Calculated properties

compound  symmetry  method  result
Ni₆PdO₈  Fm3̄m, cubic  r2SCAN+U  bulk modulus 180 GPa
Cu₃Zn(OH)₆Cl₂  R3̄m, rhombohedral  r²SCAN  electron effective mass in the ab plane 19 m_0; electron mass parallel to the c-axis 14 m_0
CaAu₂Ga₂  I4/mmm, tetragonal  r²SCAN  unscreened Drude plasma frequency ħω_p 6.45 eV; position of the lowest plasmon resonance 11.17 eV; plasmonic quality factor −ε1/ε2 at 633 nm 0.91; solar absorptivity of the opaque material 28 %; daylight transmittance of a 10 nm film 31 %; width of the photon-energy range with hyperbolic dispersion 0.00 eV
NaB₃SeO₇  P2₁/c, monoclinic  r²SCAN  avg. Bader vol. (Na) 8.8 Å3; avg. Bader vol. (B) 1.5 Å3; avg. Bader vol. (Se) 17.1 Å3; avg. Bader vol. (O) 16.6 Å3